C<sub>8</sub>H<sub>7</sub>Br<sub>3</sub>N<sub>2</sub>O<sub>3</sub> (P-1) | r²SCAN+rVV10 | mean Bader basin volume (C) 7.8 Å³ | mean Bader basin volume (H) 4.5 Å³ | mean Bader basin volume (O) 18.0 Å³ | mean Bader basin volume (N) 13.1 Å³ | mean Bader basin volume (Br) 34.0 Å³
La2Fe2Ni15 (R-3m) | r²SCAN | states at the Fermi level per eV per atom of its element (La 5d) 0.35 | states at the Fermi level per eV per atom of its element (La 4f) 0.058 | states at the Fermi level per eV per atom of its element (Fe 3d) 0.65 | states at the Fermi level per eV per atom of its element (Ni 3d) 0.83
CePdSn (Pnma) | r²SCAN | permittivity at 633 nm (ε1) 2.0 | permittivity at 633 nm (ε2) 17
KNp<sub>2</sub>Br<sub>6</sub> (C2/m) | r²SCAN+rVV10 | site moments (Np) 4.00 μB
Zr<sub>4</sub>AlSnC<sub>2</sub> (P-6m2) | r²SCAN | plasma frequency 3.94 eV | rms Fermi velocity 6.04 ×10⁵ m/s | resistivity times mean free path 19.5 ×10⁻¹⁶ Ω m² | lowest plasma frequency 2.96 eV | highest plasma frequency 4.35 eV | resistivity times mean free path along best axis 16.4 ×10⁻¹⁶ Ω m²
Ca2PdIn8 (P4/mmm) | r²SCAN (remark: metallic, and in good metals electrons carry most of the heat) | bulk over shear modulus 1.97 | longitudinal sound speed 3.55 km/s | transverse sound speed 1.96 km/s | mean sound speed 2.18 km/s | Debye temperature 224 K | minimum lattice thermal conductivity 0.49 W/(m K)
Mg<sub>4</sub>ReN<sub>5</sub> (I4) | r²SCAN | electron density of states mass 4.2 m_e | effective density of conduction states at 300 K 2.2e+20 per cm³ | distance to the next conduction band 0.69 eV | hole mass 1.9 m_e | hole density of states mass 5.0 m_e | effective density of valence states at 300 K 2.8e+20 per cm³
La<sub>2</sub>Ni<sub>4</sub>CuGe<sub>3</sub> (P-4m2) | r²SCAN | states at the Fermi level per eV per atom of its element (La 5d) 0.68 | states at the Fermi level per eV per atom of its element (La 4f) 0.084 | states at the Fermi level per eV per atom of its element (Ni 3d) 0.69 | states at the Fermi level per eV per atom of its element (Cu 3d) 0.17 | states at the Fermi level per eV per atom of its element (Ge 4s) 0.043 | states at the Fermi level per eV per atom of its element (Ge 4p) 0.51